DFT results

gas-phase protolysis Si(CH3)3(N(CH3)2) + CH3SH → Si(CH3)2(N(CH3)2)(SCH3) + CH4 | ωB97X-D3(BJ) | new Si–S bond length in the first product: 2.14 Å | Si–S Mayer bond order in the first product (new bond): 1.11 | first product's Hirshfeld charge on silicon: 0.37 e | length of the newly formed H–C bond in the second product: 1.10 Å | H-C Mayer BO (bond formed, product 2): 1.00